An O atom (bonded to 1 In, 1 Ga and 1 Zn at 1.83 to 2.13 Å) in a-In–Ga–Zn–O with cation ratio In:Ga:Zn = 2:3:1 (defect-free, melt-quenched sample 1) was studied in HSE06 on r²SCAN geometries (remark: such values missed their lab check; a learned potential made the glass), where its nuclear quadrupole coupling constant C_Q of ¹⁷O equals 4.29 MHz.
a pair of neutral Na and P atoms in vacuum (most stable electronic state found, E = 0 for the dissociated atoms) was studied in scalar-relativistic ωB97M-V (remark: not checked against measurements), where its interatomic potential energy U(r) at r = 2.4 Å equals -1.282 eV.
Ti-alloyed polar Pca2₁ HfO2 with Ti on 3.12% of cation sites (zero stress, one Hf31TiO64 special quasirandom structure (SQS)) was studied in PBEsol (remark: not checked against measurements), where its arithmetic mean of the Voigt and Reuss bulk moduli equals 215 GPa and its shear modulus G (VRH) equals 112 GPa.
Within HSE06, a Si₂O≡Si• centre near the interface of SiO2 on Si0.75Ge0.25(001) pseudomorphically strained to Si (0.7 Å into the Si0.75Ge0.25 from interface 2, total charge 0, reaction: Si-H + HF → Si-F + H2) (remark: one path at one site in one model; an end point may not be fully relaxed; the products have a lower arrangement; not checked against measurements) is found to have a reverse barrier of 1.50 eV and a total-energy change from initial to final state of -0.16 eV.